First-principles data

Q: What does GGA-PBEsol give for Ni$_{2}$TiSi$_{6}$ (Immm) ((010) plane strained biaxially by -1%)?
A: The density of states within about 0.2 eV of the Fermi level is 0.412 states/eV per atom, the energy relative to the unstrained cell is 1.783 meV/atom and the mean in-plane stress, positive in tension is -2.126 GPa.

Task: estimate the LDA result for AuPdMn$_{2}$Sb$_{2}$ (P$\bar{4}$m2).
Answer: density of states within about 0.2 eV of the Fermi level 0.358 states/eV per atom, spin polarisation near the Fermi level -3.14 % and largest spin moment on one atom 3.904 μB

Q: What does v2-sregTM give for BiLaS (P4/nmm) ((001) plane strained biaxially by -1.6%) (remark: doubtful: the k-mesh, or the interpolation on it, may be too coarse)?
A: The density of states within about 0.2 eV of the Fermi level is 0.098 states/eV per atom.

Q: What does r²SCAN give for Zr3TaSi2 (P-3m1)?
A: The density of states within about 0.2 eV of the Fermi level is 0.555 states/eV per atom.

Task: estimate the vdW-DF2 result for PdSe$_{2}$ (P6$_{3}$/mmc).
Answer: density of states within about 0.2 eV of the Fermi level 0.787 states/eV per atom and energy relative to the octahedral (1T) structure 239.5 meV/atom

Q: What does r2SCAN+SOC give for In$_{4}$Pt$_{3}$IrSr$_{2}$ (P$\bar{4}$m2)?
A: The density of states within about 0.2 eV of the Fermi level is 0.409 states/eV per atom.

Q: What does LDA give for WTi2S6 (P-31m)?
A: The density of states within about 0.2 eV of the Fermi level is 0.888 states/eV per atom and the largest spin moment on one atom is 0.000 μB.

Task: estimate the MS0 result for Al$_{2}$NiCr (P4/mmm).
Answer: density of states within about 0.2 eV of the Fermi level 0.386 states/eV per atom, mean Fermi velocity 5.028 10⁵ m/s, spin polarisation near the Fermi level -31.45 % and largest spin moment on one atom 2.370 μB

Task: estimate the GGA-PBEsol result for AgCoTa (Cmcm) (uniaxially strained by -1.6% along [010]).
Answer: density of states within about 0.2 eV of the Fermi level 0.670 states/eV per atom, energy relative to the unstrained cell 2.274 meV/atom and uniaxial stress, positive in tension -2.892 GPa

Q: What does HSE06 give for Al$_{4}$Co$_{3}$Pt (Im$\bar{3}$m)?
A: The density of states within about 0.2 eV of the Fermi level is 0.205 states/eV per atom, the spin polarisation near the Fermi level is 5.40 % and the largest spin moment on one atom is 1.426 μB.

Task: estimate the HSE12s result for La2Ru3CoIn4 (P-4m2).
Answer: density of states within about 0.2 eV of the Fermi level 0.387 states/eV per atom

Task: estimate the LAK result for Ga$_{2}$PdCo$_{2}$IrMn$_{2}$ (P$\bar{4}$m2) (P = 4 GPa).
Answer: density of states within about 0.2 eV of the Fermi level 0.319 states/eV per atom, spin polarisation near the Fermi level 8.14 % and largest spin moment on one atom 3.592 μB